Computed values

With r2SCAN, we obtain for an O atom (bonded to 1 In and 2 Ga; 3.69 Å from the defect) at an O vacancy holding one H (charge -1; as H on metal; the missing O was bonded to 1 In and 3 Ga; nearest metals Ga at 1.4 Å, Ga at 2.0 Å, Ga at 2.3 Å, In at 3.1 Å and Ga at 3.3 Å) in amorphous indium gallium oxide with an atomic In:Ga ratio of 1:2 (remark: such values missed their lab check; a learned potential made the glass; metals trap two of the electrons, and in HSE06 such forms are almost never as stable as charge +1) a ¹⁷O NMR quadrupolar coupling parameter C_Q of 5.03 MHz and a quadrupolar asymmetry of 0.70. With LAK on r²SCAN geometries, we obtain for an O atom (bonded to 3 Ga; 3.00 Å from the defect) at an O vacancy holding one H (charge +1; as H on metal; the missing O was bonded to 2 Ga and 1 Zn; nearest metals Ga at 1.8 Å, Ga at 1.9 Å, Zn at 2.2 Å, Ga at 2.9 Å and Zn at 3.4 Å) in amorphous oxide with a metal composition of In:Ga:Zn = 1:3:2 (remark: such values missed their lab check; a learned potential made the glass) a ¹⁷O NMR quadrupolar coupling parameter C_Q of 5.47 MHz. With r2SCAN, we obtain for an O atom (bonded to 2 In and 2 Zn; 3.87 Å from the defect) at an O vacancy (charge +2; the missing O was bonded to 1 In, 1 Ga and 1 Zn; nearest metals In at 2.2 Å, Ga at 2.5 Å, Zn at 2.7 Å, Zn at 2.7 Å and In at 3.5 Å) in amorphous oxide with a metal composition of In:Ga:Zn = 3:2:1 (remark: such values missed their lab check; a learned potential made the glass) a ¹⁷O NMR quadrupolar coupling parameter C_Q of -3.10 MHz and a quadrupolar asymmetry of 0.34. Calculations on an O atom (bonded to 3 In; 3.87 Å from the defect) at an O vacancy (charge +2; the missing O was bonded to 2 In and 1 Ga; nearest metals Ga at 2.6 Å, In at 2.6 Å, In at 2.8 Å, In at 3.2 Å and In at 3.4 Å) in amorphous indium gallium oxide with an atomic In:Ga ratio of 2:1 with LAK on r²SCAN geometries (remark: such values missed their lab check; a learned potential made the glass; includes a lasting rearrangement of the glass) yield a ¹⁷O NMR quadrupolar coupling parameter C_Q of 5.76 MHz. Calculations on an O atom (neighbours Ga at 1.85 Å (which has 4 O), In at 2.06 Å (4 O), In at 2.10 Å (4 O); 2.82 Å from the defect) at an O vacancy with one H 3.7 Å away (charge -1; as H on metal; the missing O was bonded to 1 In and 2 Zn; the metals nearest to the vacant site are In at 1.7 Å, Zn at 1.8 Å, Zn at 1.9 Å, Zn at 2.5 Å and Zn at 3.2 Å) in a-InGaZnO₄ (low density, 5.24 g/cc) with r2SCAN (remark: such values missed their lab check; a learned potential made the glass; metals trap two of the electrons, and in HSE06 such forms are almost never as stable as charge +1) yield a ¹⁷O NMR quadrupolar coupling parameter C_Q of 4.35 MHz and a quadrupolar asymmetry of 0.22. With r²SCAN with semicore states, we obtain for an O atom (bonded to 3 In at 2.23 Å) in amorphous oxide with a metal composition of In:Ga:Zn = 4:1:1 (defect-free, quenched sample 7) (remark: such values missed their lab check; a learned potential made the glass) a ¹⁷O NMR quadrupolar coupling parameter C_Q of 3.33 MHz. With r²SCAN with semicore states, we obtain for an O atom (bonded to 4 In at 2.14 to 2.38 Å) in amorphous In2O3 (defect-free, quenched sample 6) (remark: such values missed their lab check; a learned potential made the glass; the sign means little, as η is near 1) a ¹⁷O NMR quadrupolar coupling parameter C_Q of 3.07 MHz. Calculations on an O atom (bonded to 2 In, 1 Ga and 1 Zn; 3.03 Å from the defect) at an O vacancy holding one H (charge -1; as H on metal; the missing O was bonded to 3 In and 1 Ga; nearest metals In at 1.8 Å, Ga at 1.9 Å, In at 2.4 Å, In at 2.8 Å and In at 3.4 Å) in amorphous oxide with a metal composition of In:Ga:Zn = 10:1:1 with r2SCAN (remark: such values missed their lab check; a learned potential made the glass; it may ionize in a larger cell; metals trap two of the electrons, and in HSE06 such forms are almost never as stable as charge +1) yield a ¹⁷O NMR quadrupolar coupling parameter C_Q of 3.17 MHz and a quadrupolar asymmetry of 0.68.